Calculated properties

Task: estimate the r2SCAN+rVV10 result for MoTeS (R3m).
Answer: root-mean-square displacement of Mo along one axis at 0 K 0.033 Å, root-mean-square displacement of Te along one axis at 0 K 0.034 Å and root-mean-square displacement of S along one axis at 0 K 0.046 Å

Task: estimate the r2SCAN+rVV10 result for Cd$_{2}$ZrF$_{8}$·6H$_{2}$O (No. 15).
Answer: root-mean-square displacement of Cd along one axis at 0 K 0.042 Å, root-mean-square displacement of Zr along one axis at 0 K 0.036 Å, root-mean-square displacement of O along one axis at 0 K 0.070 Å, root-mean-square displacement of H along one axis at 0 K 0.136 Å and root-mean-square displacement of F along one axis at 0 K 0.067 Å

Task: estimate the r2SCAN+rVV10 result for Cu3 Se1 Ta1 Te3 (No. 160).
Answer: root-mean-square displacement of Cu along one axis at 0 K 0.049 Å, root-mean-square displacement of Ta along one axis at 0 K 0.031 Å, root-mean-square displacement of Te along one axis at 0 K 0.038 Å and root-mean-square displacement of Se along one axis at 0 K 0.042 Å

Q: What does DFT (r2SCAN) give for Ba2ZnGe2OS6 (P-421m)?
A: The root-mean-square displacement of Ba along one axis at 0 K is 0.041 Å, the root-mean-square displacement of Zn along one axis at 0 K is 0.048 Å, the root-mean-square displacement of Ge along one axis at 0 K is 0.041 Å, the root-mean-square displacement of O along one axis at 0 K is 0.063 Å and the root-mean-square displacement of S along one axis at 0 K is 0.055 Å.

Q: What does DFT (r2SCAN) give for hambergite (Be$_{2}$(BO$_{3}$)(OH))?
A: The root-mean-square displacement of Be along one axis at 0 K is 0.058 Å, the root-mean-square displacement of H along one axis at 0 K is 0.128 Å, the root-mean-square displacement of B along one axis at 0 K is 0.051 Å and the root-mean-square displacement of O along one axis at 0 K is 0.054 Å.

Q: What does DFT (r2SCAN) give for Ga1 O6 Te1 Y1 (No. 163)?
A: The root-mean-square displacement of Y along one axis at 0 K is 0.036 Å, the root-mean-square displacement of Ga along one axis at 0 K is 0.036 Å, the root-mean-square displacement of Te along one axis at 0 K is 0.028 Å and the root-mean-square displacement of O along one axis at 0 K is 0.053 Å.

Q: What does r2SCAN+U give for Cr1 F6 Mn1 Na1 (No. 150)?
A: The root-mean-square displacement of Na along one axis at 0 K is 0.064 Å, the root-mean-square displacement of Mn along one axis at 0 K is 0.046 Å, the root-mean-square displacement of Cr along one axis at 0 K is 0.042 Å and the root-mean-square displacement of F along one axis at 0 K is 0.065 Å.

Task: estimate the r2SCAN+rVV10 result for Ce1 Cs2 La2 S6 (No. 12).
Answer: root-mean-square displacement of Cs along one axis at 0 K 0.050 Å, root-mean-square displacement of La along one axis at 0 K 0.039 Å, root-mean-square displacement of Ce along one axis at 0 K 0.036 Å and root-mean-square displacement of S along one axis at 0 K 0.056 Å

Task: estimate the DFT (r2SCAN) result for Ba2 Cu6 O13 Sr2 Y2 (No. 42).
Answer: root-mean-square displacement of Ba along one axis at 0 K 0.037 Å, root-mean-square displacement of Sr along one axis at 0 K 0.044 Å, root-mean-square displacement of Y along one axis at 0 K 0.036 Å, root-mean-square displacement of Cu along one axis at 0 K 0.040 Å and root-mean-square displacement of O along one axis at 0 K 0.062 Å

Q: What does DFT (r2SCAN) give for Ba4 N4 Zr1 (No. 2)?
A: The root-mean-square displacement of Ba along one axis at 0 K is 0.041 Å, the root-mean-square displacement of Zr along one axis at 0 K is 0.036 Å and the root-mean-square displacement of N along one axis at 0 K is 0.071 Å.

Q: What does r2SCAN+rVV10 give for 3R-MoSe2 (R3m)?
A: The root-mean-square displacement of Mo along one axis at 0 K is 0.032 Å and the root-mean-square displacement of Se along one axis at 0 K is 0.037 Å.

Q: What does DFT (r2SCAN) give for ordered BeTe$_{0.5}$Se$_{0.5}$ (No. 122)?
A: The root-mean-square displacement of Be along one axis at 0 K is 0.068 Å, the root-mean-square displacement of Te along one axis at 0 K is 0.035 Å and the root-mean-square displacement of Se along one axis at 0 K is 0.039 Å.

Q: What does r2SCAN+rVV10 give for Ge1 O3 Tl2 (No. 36)?
A: The root-mean-square displacement of Tl along one axis at 0 K is 0.041 Å, the root-mean-square displacement of Ge along one axis at 0 K is 0.039 Å and the root-mean-square displacement of O along one axis at 0 K is 0.066 Å.

Task: estimate the DFT (r2SCAN) result for Co5 Li1 S8 (No. 216).
Answer: root-mean-square displacement of Li along one axis at 0 K 0.082 Å, root-mean-square displacement of Co along one axis at 0 K 0.040 Å and root-mean-square displacement of S along one axis at 0 K 0.047 Å

Q: What does DFT (r2SCAN) give for Ga1 O8 Sr4 Ta1 (No. 65)?
A: The root-mean-square displacement of Sr along one axis at 0 K is 0.040 Å, the root-mean-square displacement of Ga along one axis at 0 K is 0.035 Å, the root-mean-square displacement of Ta along one axis at 0 K is 0.026 Å and the root-mean-square displacement of O along one axis at 0 K is 0.060 Å.

Q: What does r2SCAN+U give for NiInF6 (P-1)?
A: The root-mean-square displacement of Ni along one axis at 0 K is 0.038 Å, the root-mean-square displacement of In along one axis at 0 K is 0.036 Å and the root-mean-square displacement of F along one axis at 0 K is 0.063 Å.

Q: What does DFT (r2SCAN) give for Cd1 Cu2 S2 Si1 Te2 (No. 5)?
A: The root-mean-square displacement of Cu along one axis at 0 K is 0.054 Å, the root-mean-square displacement of Cd along one axis at 0 K is 0.046 Å, the root-mean-square displacement of Si along one axis at 0 K is 0.049 Å, the root-mean-square displacement of Te along one axis at 0 K is 0.039 Å and the root-mean-square displacement of S along one axis at 0 K is 0.051 Å.

Q: What does DFT (r2SCAN) give for Cr5 Ni1 S8 (No. 10)?
A: The root-mean-square displacement of Ni along one axis at 0 K is 0.048 Å, the root-mean-square displacement of Cr along one axis at 0 K is 0.042 Å and the root-mean-square displacement of S along one axis at 0 K is 0.048 Å.

Q: What does DFT (r2SCAN) give for caesium permanganate (CsMnO$_{4}$) (No. 62)?
A: The root-mean-square displacement of Cs along one axis at 0 K is 0.051 Å, the root-mean-square displacement of Mn along one axis at 0 K is 0.053 Å and the root-mean-square displacement of O along one axis at 0 K is 0.082 Å.

Q: What does DFT (r2SCAN) give for Co1 Ge1 Mg1 (No. 129)?
A: The root-mean-square displacement of Mg along one axis at 0 K is 0.057 Å, the root-mean-square displacement of Co along one axis at 0 K is 0.040 Å and the root-mean-square displacement of Ge along one axis at 0 K is 0.039 Å.

Task: estimate the DFT (r2SCAN) result for F8 Sb1 Y1 (No. 11).
Answer: root-mean-square displacement of Y along one axis at 0 K 0.038 Å, root-mean-square displacement of Sb along one axis at 0 K 0.035 Å and root-mean-square displacement of F along one axis at 0 K 0.066 Å

Task: estimate the DFT (r2SCAN) result for Ca1 Ir1 O6 Te1 (No. 163).
Answer: root-mean-square displacement of Ca along one axis at 0 K 0.048 Å, root-mean-square displacement of Ir along one axis at 0 K 0.027 Å, root-mean-square displacement of Te along one axis at 0 K 0.029 Å and root-mean-square displacement of O along one axis at 0 K 0.055 Å

Q: What does DFT (r2SCAN) give for P1 S1 Tb1 (No. 62)?
A: The root-mean-square displacement of Tb along one axis at 0 K is 0.033 Å, the root-mean-square displacement of P along one axis at 0 K is 0.049 Å and the root-mean-square displacement of S along one axis at 0 K is 0.047 Å.

Q: What does r2SCAN+rVV10 give for Gd1 Se2 Tl1 (No. 166)?
A: The root-mean-square displacement of Tl along one axis at 0 K is 0.045 Å, the root-mean-square displacement of Gd along one axis at 0 K is 0.036 Å and the root-mean-square displacement of Se along one axis at 0 K is 0.044 Å.